According to HSE, PuHBrCl (R3m) has a computed least direct gap of 3.22 eV.

According to HSE, PtPuBr6 (C2/m) has a computed least direct gap of 1.18 eV.

At the r²SCAN level, MnO$_{8}$PuSc$_{2}$ (Cmmm) shows a computed least direct gap of 0.76 eV and a computed band gap with spin-orbit coupling of 0.54 eV.

According to r2SCAN+rVV10, iodine monochloride (P2$_{1}$/c) has a computed least direct gap of 1.70 eV and a computed band gap with spin-orbit coupling of 1.48 eV.